DFT results

Sc2HfN [Immm], +1.2% biaxial strain in the (001) plane
functional: r2SCAN meta-GGA
unit-cell parameter a: 3.343 Å
cell parameter along the b axis: 4.431 Å
lattice constant c: 9.955 Å
ρ_calc: 6.360 g/cm3
mean distance to the closest neighbouring atom: 2.233 Å
shortest center-to-vertex distance in the N coordination polyhedron: 2.216 Å

monoclinic AgP2 [P2_1/c], biaxially strained by +1% in the (100) plane
functional: DSH
theoretical band gap: 1.3 eV

orthorhombic In2Ba [Imma]
functional: MACE-MPA-0 (machine-learned potential)
lowest optical-branch frequency at the BZ center (negative for an imaginary mode): 50.31 cm^-1

BaHBr2 [P2/m]
functional: HSE06 hybrid DFT
theoretical band gap: 5.8 eV

rhombohedral PbNiO3 [R3c]
functional: PET-OMat-S (machine-learned potential)
remark: doubtful: it relaxed to a cell whose proportions differ from the given one's by over 8%; without LO-TO splitting
highest phonon wavenumber at q = 0 (without LO–TO splitting): 538 cm^-1

Cd2Zn3O5 [Cm]
functional: r²SCAN0
theoretical direct gap E_g,dir: 2.595 eV
lab value: Cd0.4Zn0.6O (alloy, wurtzite, P63mc): optical gap = 2.95 eV (direct, electrodeposited polycrystalline film, optical transmission)

hexagonal TaLuN2 [P6_3/mmc]
functional: DFT-LDA
average volume per atom: 11 Å3/atom

rhombohedral CdSrNBr [R-3m]
functional: PET-MAD-S 1.6+D3(BJ) (machine-learned potential)
average volume per atom: 21 Å3/atom

monoclinic CdMg2I6 [C2/m]
functional: rVV10
average volume per atom: 35 Å3/atom

tetragonal PtMoTiHf [P4mm]
functional: r²SCAN+rVV10
formation energy from the elements: -0.6 eV per atom

orthorhombic Au5Fe [Cmmm]
functional: EAM (force field)
average volume per atom: 16 Å3/atom

tetragonal V2ScYO8 [I-4]
functional: r2SCAN meta-GGA
formation energy from the elements: -3.2 eV per atom